Simulation summary

Q: What does DFT-LDA give for orthorhombic SnIn3Ag4 (Pmm2)?
A: The density of electronic states g(E) within roughly 0.4 eV on either side of the Fermi level is 0.343 states/eV per atom.

Q: What does DFT (PBEsol) give for tetragonal SnAu2Sc2Ge (P-4m2)?
A: The E_f is -0.78 eV/atom.

Task: estimate the DFT (PBEsol) result for N replacing O (site 2 of 9) in monoclinic LuLa5O9 (Cm) (5.56% N-doped).
Answer: net μ_spin per cell 0.999 μ_B

Q: What does BLYP give for Sn replacing In in orthorhombic GaAlIn2As3Sb (Pmm2) (1 of 8 replaced) (remark: doubtful: it includes the strain energy of another functional's geometry)?
A: The ΔE_sub is 0.90 eV.

Task: estimate the DFT (PBEsol) result for neutral Zn on the Sn site in stannite copper zinc tin sulphide (32-atom supercell).
Answer: largest atomic spin magnetic moment 0.000 μ_B

Task: estimate the DFT (PBE) result for monoclinic ScGa2N3 (Cm).
Answer: theoretical E_gap 2.04 eV

Task: estimate the revPBE+D3(BJ) result for Sb substituting for Si (site 3 of 3) in Ge3Si3N8 (Pm) (1 in 6) (remark: doubtful).
Answer: net μ_spin per cell 0.500 μ_B and largest atomic spin magnetic moment 0.235 μ_B

Q: What does DFT-LDA give for vanadium replacing Zr (site 2 of 2) in tetragonal Zr2GeSiO8 (I-4) (1 of 4 replaced)?
A: The net μ_spin per cell is 1 μ_B and the largest atomic spin magnetic moment is 0.801 μ_B.

Q: What does PET-OMat-S (machine-learned potential) give for Sb replacing Zr in orthorhombic Zr2TiHfO8 (C222) (1 of 6 replaced)?
A: The ΔE_sub is 6.91 eV.

Task: estimate the DFT (PBEsol) result for orthorhombic NbTaHfC3(010) (Imm2) (4.5 Å thick film).
Answer: ⟨dNN⟩ 2.159 Å, film thickness (nucleus to nucleus) 2.303 Å and shortest interatomic contact 2.104 Å

Q: What does DFT (PBE) give for Heusler Co2FeGe(110) (8.1 Å thick film)?
A: The electron spin polarization in an energy window around EF is -22.18 % and the largest atomic spin magnetic moment is 2.947 μ_B.

Task: estimate the PBE+D3(BJ) result for a 2D slab of monoclinic SnHfS2Se2 (P2/m) (3 ML).
Answer: ⟨dNN⟩ 2.600 Å, thickness t measured between outermost atomic centres 15.34 Å and average layer spacing d_avg 6.026 Å